Relaxed structures from a DFT study of a free-standing (011) film of 8 cation layers cut from polar orthorhombic (Pca21) HfO2; polar axis c, at -1.5% biaxial strain, with 1 × (OH⁻ added on the positive face and H⁺ added on the negative face) per 36 Å² cell

They can include metastable forms, forms that only their symmetry keeps from distorting, and reference structures, such as a clean host or a free molecule. Many lattices were held, and may come from another functional. Learned potentials proposed many of the starting structures, and made any amorphous part.

A bulk crystal (HfO2), relaxed in r2SCAN+rVV10 with the lattice of the film's plane held:
{"group": "Pc", "cell": {"a": 5.018, "b": 5.146, "c": 5.029, "beta": 91.64}, "sites": [["Hf", "2a", 0.2694, 0.2832, 0.2423], ["Hf", "2a", 0.7335, 0.2186, 0.7455], ["O", "2a", 0.0741, 0.3781, 0.608], ["O", "2a", 0.4573, 0.0107, 0.4944], ["O", "2a", 0.5415, 0.4874, 0.9955], ["O", "2a", 0.9243, 0.1195, 0.1123]]}

A film (16 Hf and 32 O atoms), relaxed in r2SCAN+rVV10:
48
Lattice="5.1464 0 0 0 7.0018 0 0 0 27.2" pbc="T T F"
O 2.417 1.595 7.019
O 2.417 5.096 7.019
O 5.135 1.595 7.09
O 5.135 5.096 7.09
Hf 1.263 3.345 7.418
Hf 1.263 6.846 7.418
Hf 3.78 1.595 8.593
Hf 3.78 5.096 8.593
O 2.65 3.346 8.867
O 2.65 6.846 8.867
O 0.002 3.345 9
O 0.002 6.846 9
O 4.119 1.595 10.743
O 4.119 5.096 10.743
O 1.477 1.595 10.859
O 1.477 5.095 10.859
Hf 0.419 3.345 11.088
Hf 0.419 6.846 11.088
Hf 2.898 1.595 12.396
Hf 2.898 5.095 12.396
O 1.836 3.345 12.629
O 1.836 6.846 12.628
O 4.338 3.345 12.715
O 4.338 6.845 12.715
O 3.366 1.594 14.483
O 3.366 5.095 14.484
O 0.722 1.594 14.571
O 0.722 5.095 14.571
Hf 4.806 3.345 14.803
Hf 4.806 6.846 14.803
Hf 2.139 1.594 16.111
Hf 2.139 5.095 16.111
O 1.081 3.345 16.34
O 1.081 6.845 16.34
O 3.585 3.344 16.456
O 3.586 6.845 16.456
O 2.555 1.594 18.199
O 2.555 5.095 18.199
O 5.054 1.594 18.332
O 5.054 5.095 18.332
Hf 3.924 3.345 18.607
Hf 3.924 6.846 18.607
Hf 1.295 1.594 19.781
Hf 1.295 5.095 19.781
O 2.57 3.345 20.109
O 2.57 6.846 20.109
O 0.141 3.344 20.181
O 0.141 6.845 20.181

A film (16 Hf and 32 O atoms), relaxed in r2SCAN+rVV10:
48
Lattice="5.1464 0 0 0 7.0018 0 0 0 29.4" pbc="T T F"
O 4.297 5.132 7.018
O 1.298 1.654 7.398
O 4.017 1.648 7.579
Hf 0.024 3.464 7.776
O 1.411 5.14 7.803
Hf 0.028 6.827 7.753
Hf 2.573 1.633 8.991
O 3.812 3.573 9.332
O 3.759 6.706 9.263
O 1.182 0.111 9.502
O 1.237 3.175 9.538
Hf 2.268 5.141 9.61
O 0.705 5.172 10.944
O 3.367 1.603 11.093
Hf 4.937 3.36 11.238
Hf 4.786 6.878 11.185
O 3.317 5.219 11.356
O 0.669 1.571 11.737
O 1.329 3.633 12.91
Hf 2.413 1.872 12.969
O 3.936 3.43 13.01
O 4.373 6.458 13.159
Hf 2.637 5.168 13.376
O 1.796 6.965 13.352
O 3.83 1.615 14.62
Hf 0.233 0.124 14.807
Hf 5.065 3.458 14.835
O 1.321 1.931 14.86
O 0.983 5.167 15.069
O 3.402 4.607 15.157
O 4.024 6.797 16.351
Hf 2.831 1.752 16.517
O 1.417 0.132 16.64
O 4.58 2.868 16.767
Hf 2.526 5.314 16.971
O 1.922 3.382 17.237
Hf 5.063 6.948 18.142
O 3.303 1.048 18.375
O 3.88 5.238 18.498
O 1.195 5.429 18.551
Hf 0.215 3.556 18.739
O 0.76 1.497 19.025
O 3.876 3.14 19.965
Hf 2.477 1.704 20.132
O 1.38 3.507 20.408
Hf 2.86 4.901 20.797
O 2.74 6.962 20.872
O 3.501 4.471 22.382

A film (16 Hf and 32 O atoms), relaxed in r2SCAN+rVV10:
48
Lattice="5.1464 0 0 0 7.0018 0 0 0 27.6" pbc="T T F"
O 4.2 1.693 7.012
O 1.56 1.731 7.081
Hf 0.378 0.124 7.349
O 1.152 5.246 7.261
Hf 0.24 3.358 7.611
O 3.742 4.463 7.552
Hf 2.935 1.692 8.716
O 4.08 6.832 8.733
O 1.45 0.139 9.043
Hf 2.623 5.272 9.001
O 1.779 3.378 9.167
O 4.588 2.719 9.35
O 3.933 5.02 10.606
O 3.242 1.028 10.716
Hf 5.025 6.882 10.703
O 1.363 5.374 10.866
Hf 0.415 3.496 11.051
O 0.696 1.488 11.511
O 2.216 3.277 12.069
Hf 2.541 1.337 12.603
Hf 2.932 5.03 12.642
O 4.201 6.713 12.661
O 4.749 3.888 12.802
O 1.703 6.609 13.264
O 3.718 1.758 14.27
O 1.177 1.905 14.337
Hf 0.026 0.162 14.479
O 3.08 4.503 14.603
Hf 4.99 3.43 14.864
O 0.476 5.27 15.052
O 3.687 6.895 15.972
Hf 2.526 1.758 16.104
O 1.098 0.266 16.33
Hf 2.18 5.397 16.259
O 1.422 3.407 16.547
O 4.159 2.831 16.609
O 3.525 5.069 17.762
Hf 4.711 6.952 17.999
O 2.949 1.091 18.106
O 1.064 5.439 18.106
Hf 4.999 3.66 18.451
O 0.437 1.666 18.671
Hf 2.484 5.305 19.69
Hf 2.124 1.802 19.776
O 3.57 3.339 19.805
O 4.321 6.154 19.761
O 1.175 3.683 20.036
O 1.937 0.025 20.588

A film (16 Hf and 32 O atoms), relaxed in r2SCAN+rVV10:
48
Lattice="5.1464 0 0 0 7.0018 0 0 0 28.1" pbc="T T F"
O 0.066 1.335 7.008
O 3.642 5.055 7.735
Hf 4.619 3.102 7.812
O 2.808 2.35 7.916
Hf 5.055 6.578 7.889
O 0.954 4.819 8.053
O 1.285 0.07 9.364
Hf 2.451 5.293 9.443
O 3.87 6.993 9.424
O 4.58 2.725 9.724
Hf 2.576 1.695 9.8
O 1.945 3.509 10.214
O 3.912 5.103 11.067
Hf 5.042 6.967 11.311
O 1.364 5.51 11.409
Hf 0.257 3.651 11.47
O 3.426 1.155 11.605
O 0.988 1.633 11.65
O 4.048 3.366 13.004
Hf 2.833 5.236 13.073
O 1.436 3.663 13.205
O 4.576 6.384 13.224
Hf 2.496 1.853 13.303
O 1.935 6.898 13.729
O 3.833 1.607 14.826
O 1.265 1.912 15.038
Hf 5.019 3.468 15.024
O 3.298 4.668 15.021
Hf 0.22 0.071 15.087
O 0.782 5.144 15.521
O 4.011 6.847 16.621
Hf 2.795 1.735 16.746
O 1.433 0.143 16.841
Hf 2.476 5.308 16.837
O 4.502 2.928 16.908
O 1.864 3.387 17.348
O 3.837 5.056 18.364
Hf 5.023 6.912 18.607
O 3.319 1.162 18.654
O 1.354 5.429 18.697
Hf 0.184 3.611 18.911
O 0.784 1.641 19.144
Hf 2.435 1.809 20.327
O 3.901 3.319 20.336
Hf 2.793 5.265 20.259
O 4.574 6.224 20.372
O 1.461 3.648 20.564
O 2.186 0.014 21.092

A film (16 Hf and 32 O atoms), relaxed in r2SCAN+rVV10:
48
Lattice="5.1464 0 0 0 7.0018 0 0 0 27.9" pbc="T T F"
O 4.743 1.586 7
O 1.705 5.063 7.383
O 4.432 5.113 7.59
Hf 0.468 6.913 7.743
O 1.872 1.624 7.759
Hf 0.466 3.276 7.757
Hf 2.988 5.091 8.985
O 4.266 0.068 9.308
O 4.257 3.138 9.295
O 1.688 6.696 9.435
Hf 2.727 1.605 9.548
O 1.674 3.506 9.501
O 3.77 5.103 11.012
O 1.254 1.549 11.089
Hf 0.076 6.836 11.237
Hf 0.159 3.404 11.277
O 3.857 1.615 11.361
O 1.131 5.182 11.456
O 1.673 3.323 12.819
Hf 2.722 5.078 12.873
Hf 2.639 1.607 13.001
O 4.275 3.527 13.03
O 4.147 6.715 13.045
O 1.574 6.904 13.175
Hf 0.006 0.075 14.841
O 3.656 1.686 14.75
O 1.1 1.807 14.802
O 3.259 4.749 14.905
O 0.753 5.202 15.027
Hf 4.962 3.441 15.075
O 3.808 6.865 16.44
Hf 2.515 1.722 16.526
Hf 2.258 5.317 16.589
O 1.195 0.1 16.665
O 1.439 3.422 16.837
O 4.134 2.972 16.873
O 3.505 5.074 18.204
Hf 4.747 6.912 18.418
O 3.035 1.171 18.479
O 1.034 5.37 18.496
Hf 4.988 3.617 18.778
O 0.524 1.667 18.904
Hf 2.139 1.801 20.142
Hf 2.468 5.276 20.074
O 3.595 3.331 20.191
O 4.257 6.239 20.191
O 1.166 3.632 20.401
O 1.842 0.012 20.9
